Simulation summary

We ran HSE06 on Mg₂AlNb₆C₃ [Cm] and found that its isotropic aggregate V_S is 3.973 km s⁻¹ and its Debye temperature Θ_D from the average sound velocity is 529.2 K.